Simulation summary

The point defect V_O[0] (1-fold site) in trigonal nickel perrhenate (space group No. 164) (vs. pure elements, 33 atoms/cell) was studied in HSE06 (remark: doubtful: it includes the strain energy of another functional's geometry), where its E_f equals 3.39 eV.

Within PBEsol+SOC, the (1 0 0) surface plane of tetragonal Pu-Pd-In compound Pu₂Pd₂In (space group No. 127) (d_slab = 3.7 Å) (remark: not the ground state) is found to have a net magnetic moment μ of 2.12 μB/atom.